Calculated properties

| crystal | symmetry | case | theory | effective mass of electrons [m_0] |
|---|---|---|---|---|
| Al8GaInAs10 | Cm | (100) biaxial strain, ε_∥ = +2%, ε_⊥ = 0 | PBE | 0.07 |
| GaB2N2P | Cm | at 15 GPa | rev-vdW-DF2 | 0.74 |
| ordered Mo0.5W0.5S2 | P-6m2 | (0001) biaxial strain, ε_∥ = +1.6%, ε_⊥ = 0 | rev-vdW-DF2 | 0.65 |
| AlGaIn2O6 | R3 | (0001) biaxial strain, ε = -3% | PBEsol | 0.25 |
| lithium indium oxide | I41/amd | (001) biaxial strain, ε = +1.5% | r2SCAN+rVV10 | 0.31 |
| HfSiC2 | P3m1 | - | PBEsol | 0.58 |
| AlGa3In2N6 | Cm | (001) biaxial strain, ε = +1.5% | PBEsol | 0.12 |
| Al4PAs2Sb | Pmm2 | +1% biaxial strain in the (001) plane | PBEsol | 0.27 |
| defect chalcopyrite zinc thiogallate | - | +0.5% uniaxial deformation along [100] | r2SCAN | 0.25 |
| GaAlN2 | Pmn21 | - | GLLB-SC | 0.27 |
| SnSiC2 | P3m1 | P3m1 order with 38% unlike pairs | r2SCAN+rVV10 | 0.39 |
| BiTiBaNaO6 | F-43m | - | AM05 | 0.35 |